DFT results

1. 4H-SiC (P63mc), Al on Si's site next to O on C's site, 4H polytype, charge 0, spin 1/2, on the hexagonal site of C and the quasi-cubic site of Si, about C1 symmetry, nucleus: Si with 3 C at 1.85 to 1.86 Å, with the most spin: HSE (remark: the isotropic part lacks core polarization) isotropic ²⁹Si hyperfine coupling a -357 MHz, axial ²⁹Si hyperfine coupling b (A∥ = a + 2b) -64.0 MHz